Calculated properties

crystal & system & method & remark & E$_{TS}$(covered) − E$_{TS}$(clean), both relative to the gas phase [eV] \\
\hline
I elimination from adsorbed SiH$_2$I$_2$ to adsorbed SiH$_2$I on Si-terminated NiSi$_2$(111) already carrying 6.1 I/nm² & simulation cell of 1.15 nm² in the surface plane & optB88-vdW//rev-vdW-DF2 & the same calculation in rev-vdW-DF2 missed its lab check on clean surfaces' barriers; it binds differently on the clean surface & 0.59 \\
the reaction Rh(acac)(CO)2* → Rh(CH3C(O)CHC(CH2)O)(CO)2* + H* on Rh(211) precovered with 7.9 O per nm² & 1.78 nm² cell, acac: acetylacetonate & RPBE//rev-vdW-DF2 & the layer rearranges into a higher form than its reference, and a lower one may exist; it binds differently on the clean surface & 2.89 \\
reaction AlH3(N(CH3)3)* → AlH2(N(CH3)3)* + H* on Al-terminated θ-CuAl2(001) precovered with 2.2 hfac per nm² & 1.83 nm² cell, hfac: hexafluoroacetylacetonate & r²SCAN+rVV10//rev-vdW-DF2 & the same calculation in rev-vdW-DF2 missed its lab check on clean surfaces' barriers; the layer has a lower arrangement that the search missed; counts from the reactant's rearranged layer; the top may be too high, as its layer is in a higher form than the reactant's; the search may have missed a lower arrangement of the layer; the clean surface's cell may differ in width & -0.50 \\
elementary step Si$_3$H$_8$* → SiH$_3$SiHSiH$_3$* + H* on the Co/Si-terminated CoSi(100) surface precovered by 3.2 Me-amd nm⁻² & 1.56 nm² cell, Me-amd: N,N'-dimethylacetamidinate & RPBE//rev-vdW-DF2 & the layer has a lower arrangement that the search missed; the barrier may be far too high, as the path may not begin at the reactant's lowest pose; the clean surface's cell may differ in width; the clean surface's value is doubtful & 5.28 \\
the reaction CH3OH* → CH2OH* + H* on Ir(111) precovered with 2.5 Me-amd per nm² & 1.61 nm² cell, Me-amd: N,N'-dimethylacetamidinate & rev-vdW-DF2 & this method missed its lab check on clean surfaces' barriers; it binds differently on the clean surface; the clean surface's cell may differ in width & 0.10 \\
surface reaction AlI$_3$* → AlI$_2$* + I* on aluminum-terminated Al$_3$Ta(110) precovered with 8.6 CH$_3$O/nm² & simulation cell of 1.4 nm² in the surface plane & r²SCAN+rVV10//rev-vdW-DF2 & the same calculation in rev-vdW-DF2 missed its lab check on clean surfaces' barriers; the layer has a lower arrangement that the search missed; the surface itself rearranges; only an estimate, as no saddle converged; it binds differently on the clean surface & 2.78 \\
reaction Mo(CH2CHCH2)Cp(CO)2* + O* → MoCp(CO)2* + CH2CH(CH2)O* on Mo(110) precovered with 4.6 O per nm² & simulation cell of 1.75 nm² in the surface plane & RPBE//rev-vdW-DF2 & only an estimate, as no saddle converged; the clean surface's cell may differ in width; the clean surface's value is doubtful & 1.17 \\
reaction Ru(tmm)(CO)3* → Ru(CO)3* + tmm* on Al-terminated RuAl(100) precovered with 5.0 C2H5 per nm² & 1.61 nm² cell, tmm: trimethylenemethane & RPBE//rev-vdW-DF2 & DFT didn't follow the whole path; it binds differently on the clean surface; the clean surface's value is doubtful & 4.15 \\
reaction Co(tmeda)Cl2* → Co(tmeda)Cl* + Cl* on Si-terminated CoSi2(111) precovered with 5.4 CH3 per nm² & 1.49 nm² cell, tmeda: tetramethylethylenediamine & RPBE//rev-vdW-DF2 & the surface itself rearranges; the barrier may be too low, as DFT didn't follow the whole path; the clean surface was searched harder than the layer; the top lies below the separated reactants or products & 0.22 \\
Cl–H bond scission in adsorbed HCl on Ru(0001) with a Cl precoverage of 6.9 × 10^14 cm⁻² & simulation cell of 1.02 nm² in the surface plane & optB88-vdW//rev-vdW-DF2 & the same calculation in rev-vdW-DF2 missed its lab check on clean surfaces' barriers; the saddle is mainly another motion than the bond's breaking; it binds differently on the clean surface; the clean surface's value is doubtful & 0.35 \\
dissociation of adsorbed Al(CH$_3$)$_3$ into adsorbed Al(CH$_3$)$_2$ and CH$_3$ on the Al/Rh-terminated RhAl(110) surface bearing 3.0 CH$_2$CHCH$_2$ per nm² & simulation cell of 1.01 nm² in the surface plane & rev-vdW-DF2 & this method missed its lab check on clean surfaces' barriers; the barrier may be too high, as the path starts above the reactants' lowest state; the saddle has no imaginary mode on a rigid slab; the layer rearranges into a higher form than its reference, and a lower one may exist; the clean surface's value is doubtful & 1.15 \\
the reaction SiH4* → SiH3* + H* on Si-terminated tetragonal MoSi2(112) precovered with 3.6 (Cp) per nm² & 1.65 nm² cell & RPBE//rev-vdW-DF2 & the barrier may be too high, as the path starts above the reactants' lowest state; the layer rearranges into a higher form than its reference, and a lower one may exist; the search may have missed a lower arrangement of the layer; the clean surface's cell may differ in width; it binds differently on the clean surface & 0.90 \\
surface reaction SiH$_2$Cl$_2$* → SiHCl$_2$* + H* on silicon-terminated TaSi$_2$(10-12) precovered with 7.9 CH$_3$O/nm² & simulation cell of 1.53 nm² in the surface plane & RPBE//rev-vdW-DF2 & the layer has a lower arrangement that the search missed; the surface itself rearranges; counts from the reactant's rearranged layer; the top may be too high, as its layer is in a higher form than the reactant's; the search may have missed a lower arrangement of the layer; may include a further rebuilding of the surface; the barrier may be too low, as DFT didn't follow the whole path; it binds differently on the clean surface & 2.21 \\
reaction Ni(EtCp)2* → Ni(cyclo[C(CHCH3)CHCHCHCH])(EtCp)* + H* on Al/Ni-terminated NiAl(110) precovered with 1.8 CH3CH(CH2)CH3 per nm² & simulation cell of 1.64 nm² in the surface plane & r²SCAN+rVV10//rev-vdW-DF2 & the same calculation in rev-vdW-DF2 missed its lab check on clean surfaces' barriers; it binds differently on the clean surface & 0.03 \\
reaction SiH$_4$* → SiH$_3$* + H* on Si-terminated PtSi(011) (axes b < a < c) precovered with 10.1 F per nm² & simulation cell of 1.58 nm² in the surface plane & rev-vdW-DF2 & this method missed its lab check on clean surfaces' barriers; the layer has a lower arrangement that the search missed; the surface itself rearranges; counts from the reactant's rearranged layer; the top may be too high, as its layer is in a higher form than the reactant's; may include a further rebuilding of the surface; the barrier may be too low, as DFT didn't follow the whole path; it binds differently on the clean surface & 0.53 \\
surface step IrCl(CO)$_3$* + H* → Ir(CO)$_3$* + HCl* on the Al/Ir-terminated IrAl(110) surface at a preadsorbed H coverage of 7.8 nm⁻² & simulation cell of 1.02 nm² in the surface plane & rev-vdW-DF2 & this method missed its lab check on clean surfaces' barriers; the layer rearranges into a higher form than its reference, and a lower one may exist; the clean surface's value is doubtful & 0.38 \\
surface reaction Si$_2$Cl$_6$* → SiCl$_2$SiCl$_3$* + Cl* on silicon-terminated NbSi$_2$(10-12) precovered with 3.3 N(CH$_3$)$_2$/nm² & simulation cell of 1.53 nm² in the surface plane & rev-vdW-DF2 & this method missed its lab check on clean surfaces' barriers; the layer rearranges into a higher form than its reference, and a lower one may exist; the search may have missed a lower arrangement of the layer; getting through the layer probably has a higher barrier; it binds differently on the clean surface & -0.30 \\
dissociation of adsorbed SiH$_2$Cl$_2$ into SiH$_2$Cl* and Cl* on the Ni/Si-terminated (111) surface of NiSi at a Cl precoverage of 6.9 nm⁻² & simulation cell of 1.16 nm² in the surface plane & RPBE//rev-vdW-DF2 & the clean surface's value is doubtful; it binds differently on the clean surface & 1.67 \\
reaction TiCpCl3* → TiCpCl2* + Cl* on Si-terminated C54-TiSi2(111) precovered with 13.9 H per nm² & simulation cell of 1.36 nm² in the surface plane & rev-vdW-DF2 & this method missed its lab check on clean surfaces' barriers; the surface itself rearranges; may include a further rebuilding of the surface; it binds differently on the clean surface & 0.47 \\